{"formula": "CdPb2F6", "sg": "Immm", "xc": "DD-r2SCANH with spin-orbit coupling", "minimum direct energy gap less the fundamental gap with the dielectric-dependent hybrid DD-r²SCANH [eV]": 0.33}
{"formula": "ZnRuYH6", "sg": "F-43m", "xc": "r²SCAN", "average volume per atom [A^3/atom]": 8.8}